DFT results

## Ca3SiO5 (P6_3mc, #186)
r²SCAN results
lattice thermal conductivity along a at 300 K by the Boltzmann equation in r2SCAN: 3.54 W/(m K)
lattice thermal conductivity along b at 300 K by the Boltzmann equation in r2SCAN: 3.54 W/(m K)
lattice thermal conductivity along c at 300 K by the Boltzmann equation in r2SCAN: 3.58 W/(m K)
free path beyond which half of the heat is carried at 300 K by the Boltzmann equation in r2SCAN: 16.3 nm
mean lattice thermal conductivity with one isotope of each element at 300 K by the Boltzmann equation in r2SCAN: 3.58 W/(m K)
share of the heat-carrying phonons' scattering that is by four-phonon collisions at 300 K by the Boltzmann equation in r2SCAN: 9.6 %